Compound & Case & Theory & Remark & Oxygen K-edge XAS onset (0.25 Mb cross-section threshold) [eV] & Centroid energy of the O K-edge absorption spectrum between 528 and 548 eV [eV] & Energy position E_max of the only O K-edge XAS maximum [eV] \\
\hline
amorphous InGaZnO4 (cooled at 270 K/ps) & O atom (neighbours Ga at 1.92 Å (which has 4 O), Zn at 1.96 Å (4 O), Zn at 2.07 Å (4 O), Zn at 2.08 Å (4 O); 2.9 Å from the defect) at an O vacancy (charge +2; the missing O was bonded to 2 In and 2 Zn; nearest metals In at 2.4 Å, Zn at 2.4 Å, In at 2.4 Å, Zn at 2.5 Å and Zn at 3.2 Å), 1 eV broadening, energy scale calibrated to ZnO's measured peak & r2SCAN with half a core hole & such values missed their lab check; a learned potential made the glass & 532.55 & 538.54 & 535.6 \\